Simulation summary

r²SCAN run on Ba1 O1 (#87) finished: density = 4.03 g/cm³, energy above competing phases = 168 meV/atom, cohesive energy = 5.03 eV/atom [measured: Ba1 O1 (rock salt, Fm-3m): density = 6.001 g/cm³ (296 K, X-ray density), cohesive energy = 235 kcal/mol]
r²SCAN run on Fe2 Li2 O9 Ru2 (#60), (201) surface plane finished: surface energy = 1.19 J/m²
r²SCAN run on MnFeHfN3 (Pmn21) finished: largest atomic moment = 3.64 μB, magnetisation = 0.00 T
G0W0 from r2SCAN run on Li1 Pd7 (#225), start: r²SCAN finished: quasiparticle weight Z at the Fermi level by G0W0 from r2SCAN = 0.66, narrowing of the bands at the Fermi level by G0W0 from r2SCAN = 8 %, occupied bandwidth by G0W0 from r2SCAN = 7.21 eV
r²SCAN run on Mn6 Mo1 N8 Re1 (#216) finished: net moment = 0.00 μB per atom
r2SCAN+DMFT at 600 K with a fixed double counting, paramagnetic run on Mo3 N6 Ni2 (#193), double counting: fixed, bands: r2scan, kelvin: 600 finished: paramagnet's gap by DMFT = 0.0 eV, paramagnet's largest lasting local moment along one axis by DMFT = 0.33 μB, largest instantaneous local moment along one axis by DMFT = 1.67 μB
r²SCAN run on Ba1 Ga5 Si3 (#12) finished: density = 4.84 g/cm³, energy above competing phases = 49 meV/atom, cohesive energy = 3.59 eV/atom, states at Fermi level = 0.18 per eV per atom
r2SCAN+rVV10 run on Sb2Po2Te (R-3m) finished: energy of formation = -0.09 eV per atom
isotropic Eliashberg theory in PBEsol run on As4 Ba2 Cd1 Fe3 (#129) finished: superconducting temperature by isotropic Eliashberg theory = 0.0 K
HSE run on KTiS2 (R-3m) finished: volume = 21.6 Å³ per atom
r2SCAN+rVV10 run on Al1 In1 Nb1 Te5 (#4) finished: density = 5.46 g/cm³, energy above competing phases = 23 meV/atom, cohesive energy = 3.69 eV/atom, states at Fermi level = 0.11 per eV per atom
r2SCAN+U with spin-orbit coupling run on Mn1 O3 Po1 (#62) finished: canting angle = 1.72 °, weak moment per magnetic atom = 0.144 μB